r²SCAN predicts that an O atom (bonded to 1 In, 1 Ga and 1 Zn; 2.71 Å from the defect) at interstitial H (charge +1; as a hydroxyl; nearest metals Zn at 2.5 Å, Ga at 2.5 Å, In at 2.6 Å, Zn at 2.6 Å and In at 2.9 Å) in InGaZnO4 in the amorphous state (remark: not checked against measurements; a learned potential made the glass; includes a lasting rearrangement of the glass; without the cell's charged background, about 0.2 eV higher per unit of positive charge; with the core hole its sign may differ) has an initial-state O 1s core-level binding energy shift relative to the O average in the defect-free film of -0.04 eV and an initial-state chemical shift of the O 1s XPS binding energy from the same atom's defect-free value of 0.12 eV.